formula; space group; theory; electronic band gap at the HSE06 level [eV]
TlOs2O8P; C2; DFT-HSE06; 1.74